DFT results

crystal; space group; system; method; remark; result
CoSi; Pnma; -; GGA-PBEsol; -; average DOS within approximately ±0.4 eV of the Fermi level 0.545 states/eV per atom
Heusler Co2FeGe; -; -; HSE; -; "average DOS within approximately ±0.4 eV of the Fermi level 0.132 states/eV per atom; degree of spin polarisation around EF 78.37 %; G_VRH 105.5 GPa; E_VRH 268.7 GPa; elastic modulus C11 292.4 GPa; elastic modulus C12 149.3 GPa"
Cu3Au-type Pt3Sn; -; -; r²SCAN; -; average DOS within approximately ±0.4 eV of the Fermi level 0.318 states/eV per atom
Pt3RuZn; P2/c, #13; 2/2 SL; r²SCAN; -; average DOS within approximately ±0.4 eV of the Fermi level 0.954 states/eV per atom
Ir2Ta3Zr3; R32, #155; -; MS2; -; average DOS within approximately ±0.4 eV of the Fermi level 0.814 states/eV per atom
Fe3Hf4Mn; P4/mmm, #123; -; BLYP; doubtful: the average over energy may be far from the value at the Fermi level itself, and can even change the other way; average DOS within approximately ±0.4 eV of the Fermi level 0.645 states/eV per atom
CdHgSe2Sn2; Pccm, #49; 1/1 SL; PBEsol+D3(BJ); doubtful; average DOS within approximately ±0.4 eV of the Fermi level 0.193 states/eV per atom
BaCaIr4Sr2; Pm, #6; 1/1 SL; GGA-PBEsol; -; average DOS within approximately ±0.4 eV of the Fermi level 0.568 states/eV per atom
AgLaPb; P6_3mc, #186; -; PBEsol+SOC; -; average DOS within approximately ±0.4 eV of the Fermi level 0.274 states/eV per atom
Co2Fe3Mn3; Pmm2, #25; 1/1 SL; LDA; doubtful: the average over energy may be far from the value at the Fermi level itself, and can even change the other way; average DOS within approximately ±0.4 eV of the Fermi level 1.154 states/eV per atom
MoWFe6; Amm2; 1 + 1 superlattice; TM; -; "average DOS within approximately ±0.4 eV of the Fermi level 0.824 states/eV per atom; degree of spin polarisation around EF 19.78 %; largest local spin magnetic moment μ_spin 2.565 μ_B"
W4RuRhAg2; P4/mmm; 1 + 1 superlattice; r²SCAN; -; average DOS within approximately ±0.4 eV of the Fermi level 0.718 states/eV per atom
Al2InSb4Sc; P3m1, #156; 1/1 SL; SCAN; -; average DOS within approximately ±0.4 eV of the Fermi level 0.307 states/eV per atom
Al2Fe4HfTi; P4/mmm, #123; 1/1 SL; r²SCAN; -; "average DOS within approximately ±0.4 eV of the Fermi level 0.809 states/eV per atom; degree of spin polarisation around EF -78.60 %; largest local spin magnetic moment μ_spin 0.699 μ_B"
HfTiNb4; Amm2; 1 + 1 superlattice; optB86b-vdW; -; average DOS within approximately ±0.4 eV of the Fermi level 1.452 states/eV per atom
Nb3Si2Ti3; Pmm2, #25; 1/1 SL; TPSS; -; average DOS within approximately ±0.4 eV of the Fermi level 0.886 states/eV per atom